{"formula": "orthorhombic NiSi2P3", "sg": "Imm2, #44", "case": "[100] axis strained uniaxially by +3%", "xc": "r2SCAN", "calculated band gap E_g [eV]": 0.00}
{"formula": "cubic InY3S", "sg": "Pm-3m, #221", "xc": "WC", "calculated band gap E_g [eV]": 0.00}